[DD-PBE0 on HSE06 geometries] bixbyite indium sesquioxide (Ia-3), P incorporated on the O sublattice, charge +2, spin 1/2, about C1 symmetry, nucleus: P with 1 O at 1.61 Å and 3 In at 2.36 to 2.74 Å, part of the defect and with the most spin (remark: this charge is never the stable one; the isotropic part lacks core polarization): isotropic ³¹P hyperfine coupling a = 79.1 MHz, axial ³¹P hyperfine coupling b (A∥ = a + 2b) = 223 MHz
[DD-PBE0 on HSE06 geometries] 3C-gallium monophosphide, pair made of Mg incorporated on the Ga sublattice and O incorporated on the P sublattice, charge -1, spin 1/2, about Cs symmetry, nucleus: P with 4 Ga at 2.35 to 2.37 Å, 2.36 Å from the atom with the most spin, mean of 2 alike (remark: the isotropic part lacks core polarization): isotropic ³¹P hyperfine coupling a = 111 MHz, axial ³¹P hyperfine coupling b (A∥ = a + 2b) = 16.7 MHz
[DD-PBE0 on HSE06 geometries] 4H-carborundum (P6_3mc), pair made of P incorporated on the Si sublattice and vanadium incorporated on the Si sublattice, 4H polytype, charge 0, spin 1, on the quasi-cubic site of Si and the quasi-cubic site of Si, about C1 symmetry, nucleus: P with 4 C at 1.76 to 1.83 Å, part of the defect, 3.11 Å from the atom with the most spin (remark: the isotropic part lacks core polarization): isotropic ³¹P hyperfine coupling a = 55.3 MHz, axial ³¹P hyperfine coupling b (A∥ = a + 2b) = 2.45 MHz
[PBEsol on HSE06 geometries] sinoite (disilicon dinitride oxide), pair made of F incorporated on the O sublattice and P incorporated on the Si sublattice, charge -1, spin 1/2, about C1 symmetry, nucleus: P with 3 N at 1.74 to 2.13 Å and 1 Si at 2.49 Å, part of the defect and with the most spin (remark: this charge is never the stable one; the isotropic part lacks core polarization; in a test radical the isotropic part was over 25% off the all-electron value): isotropic ³¹P hyperfine coupling a = 198 MHz, axial ³¹P hyperfine coupling b (A∥ = a + 2b) = 167 MHz